Formula & Symmetry & System & Method & Remark & Result \\
\hline
Fr2PtH2 & I4/mmm & - & GGA-PBEsol & doubtful & hole conductivity effective mass (directional harmonic mean) 0.960 m₀ \\
PbCdBr2I2 & C2/m & sheet, 1 layer & r2SCAN+D3(BJ) & doubtful & hole conductivity effective mass (directional harmonic mean) 0.855 m₀ \\
SnGeO3 & P21/c & - & rVV10 & - & hole conductivity effective mass (directional harmonic mean) 1.462 m₀; modulus of rigidity (Hill average) 10.05 GPa; modulus of elasticity (Hill average) 26.15 GPa; Poisson's ratio (Voigt–Reuss–Hill average) 0.301 \\
tetragonal Al$_{10}$As$_{8}$BiP & P$\bar{4}$ & - & r2SCAN+rVV10 & - & hole conductivity effective mass (directional harmonic mean) 0.282 m₀ \\
rhombohedral CaCu$_{3}$SiGe$_{3}$O$_{12}$ & R$\bar{3}$ & - & r²SCAN & doubtful & hole conductivity effective mass (directional harmonic mean) 5.131 m₀ \\
CdI2-type CaI$_{2}$ & - & nanosheet, 1 layer & rVV10 & - & hole conductivity effective mass (directional harmonic mean) 0.547 m₀ \\
orthorhombic ordered Cd$_{0.2}$Zn$_{0.8}$Se$_{0.2}$Te$_{0.8}$ & Imm2 & - & r2SCAN+D3(BJ) & - & hole conductivity effective mass (directional harmonic mean) 0.258 m₀ \\
monoclinic Y$_{3}$BiMo$_{4}$N$_{12}$ & C2 & - & GGA-PBEsol & - & hole conductivity effective mass (directional harmonic mean) 1.907 m₀; 50th-percentile optical transition energy 4.317 eV; energy of mixing ΔE$_{mix}$ (reference states: YMoN$_{3}$ and BiMoN$_{3}$, both in space group C2/c) 9.741 meV/atom \\
monoclinic Sc$_{3}$Ga$_{4}$AlAs$_{8}$ & Pm & - & LDA & doubtful & hole conductivity effective mass (directional harmonic mean) 0.201 m₀ \\
trigonal ordered AlSi$_{0.5}$Ge$_{0.5}$O$_{3}$ & P31m & - & LDA & - & hole conductivity effective mass (directional harmonic mean) 0.762 m₀; energy of mixing ΔE$_{mix}$ (reference states: AlGeO$_{3}$ and AlSiO$_{3}$, both in space group P$\bar{3}$1m) -12.45 meV/atom \\
monoclinic HgGa$_{2}$Se$_{2}$ & C2/m & - & TM & - & hole conductivity effective mass (directional harmonic mean) 0.282 m₀ \\
orthorhombic ordered Al$_{0.6}$In$_{0.4}$P$_{0.4}$Sb$_{0.6}$ & Imm2 & - & GGA-PBEsol & - & hole conductivity effective mass (directional harmonic mean) 0.152 m₀; energy of mixing ΔE$_{mix}$ (reference states: In$_{5}$P$_{2}$Sb$_{3}$ and Al$_{5}$P$_{2}$Sb$_{3}$, both in space group Imm2) -4.681 meV/atom \\
monoclinic AcHO$_{2}$ & P2$_{1}$ & - & r²SCAN & doubtful & hole conductivity effective mass (directional harmonic mean) 1.882 m₀ \\
orthorhombic ordered SrSe$_{0.75}$Te$_{0.25}$ & Pmmm & - & r²SCAN & - & hole conductivity effective mass (directional harmonic mean) 0.460 m₀; modulus of rigidity (Hill average) 27.58 GPa; modulus of elasticity (Hill average) 67.80 GPa; Poisson's ratio (Voigt–Reuss–Hill average) 0.229; longitudinal acoustic velocity (polycrystalline average) 4.158 km/s; transverse acoustic velocity v$_{T}$ in polycrystalline form 2.465 km/s \\
Sc2S3 & P-3m1 & - & rMS-RPBEl & - & hole conductivity effective mass (directional harmonic mean) 0.928 m₀ \\
rhombohedral RbNa$_{2}$Au$_{3}$Sb$_{2}$ & R$\bar{3}$m & - & r²SCAN & - & hole conductivity effective mass (directional harmonic mean) 0.150 m₀ \\
monoclinic BiSb$_{5}$SeTe$_{8}$ & Cm & - & r2SCAN+D3(BJ) & - & hole conductivity effective mass (directional harmonic mean) 0.184 m₀ \\
tetragonal BaPb$_{3}$SeS$_{3}$ & I4/mmm & - & GGA-PBEsol & - & hole conductivity effective mass (directional harmonic mean) 0.136 m₀ \\
Na2TlNbO4 & I-42m & - & GGA-PBEsol & - & hole conductivity effective mass (directional harmonic mean) 1.958 m₀ \\
tetragonal ordered Ga$_{2}$Si$_{0.5}$Ge$_{0.5}$Te & I$\bar{4}$ & - & HSE06 & - & hole conductivity effective mass (directional harmonic mean) 0.150 m₀; energy of mixing ΔE$_{mix}$ (reference states: Ga$_{2}$GeTe and Ga$_{2}$SiTe, both in space group I$\bar{4}$2d) 0.125 meV/atom \\
Ga2SSeTe & Cc & - & r²SCAN & - & hole conductivity effective mass (directional harmonic mean) 0.581 m₀ \\
rhombohedral CaMgSn$_{2}$O$_{6}$ & R3 & - & vdW-DF-C09 & doubtful & hole conductivity effective mass (directional harmonic mean) 2.894 m₀ \\
Sr4SbBr5 & C2/m & - & GGA-PBEsol & - & hole conductivity effective mass (directional harmonic mean) 0.523 m₀; modulus of rigidity (Hill average) 8.67 GPa; modulus of elasticity (Hill average) 21.60 GPa; Poisson's ratio (Voigt–Reuss–Hill average) 0.246; longitudinal acoustic velocity (polycrystalline average) 2.569 km/s \\
γ-Si$_{3}$N$_{4}$ & - & - & r²SCAN & doubtful & hole conductivity effective mass (directional harmonic mean) 0.753 m₀ \\
orthorhombic CsAu$_{2}$P & Cmcm & - & GGA-PBEsol & - & hole conductivity effective mass (directional harmonic mean) 0.567 m₀ \\
monoclinic ordered Zr$_{0.6}$Ti$_{0.4}$S$_{2}$ & C2/m & nanosheet, 1 layer & rVV10 & - & hole conductivity effective mass (directional harmonic mean) 0.230 m₀ \\
monoclinic SrCuInS$_{3}$ & P2$_{1}$/m & - & r²SCAN & doubtful & hole conductivity effective mass (directional harmonic mean) 1.240 m₀ \\
tetragonal AgAlSiSe$_{4}$ & I$\bar{4}$ & - & GGA-PBEsol & - & hole conductivity effective mass (directional harmonic mean) 0.975 m₀; modulus of rigidity (Hill average) 20.83 GPa; modulus of elasticity (Hill average) 52.92 GPa; C$_{11}$ 55.83 GPa; C$_{12}$ 24.18 GPa; C$_{13}$ 32.59 GPa \\
rhombohedral Rb$_{2}$InBiBr$_{6}$ & R3 & - & r²SCAN & - & hole conductivity effective mass (directional harmonic mean) 0.233 m₀ \\
Sr6HfO8 & Fm-3m & - & TASK & - & hole conductivity effective mass (directional harmonic mean) 1.379 m₀ \\
Cl6 Li2 Rb1 Y1 & R-3, no. 148 & - & r2SCAN+rVV10 & doubtful & hole conductivity effective mass (directional harmonic mean) 1.510 m₀ \\
monoclinic Sr$_{4}$AsPClBr & P2/m & - & r²SCAN & doubtful & hole conductivity effective mass (directional harmonic mean) 0.830 m₀ \\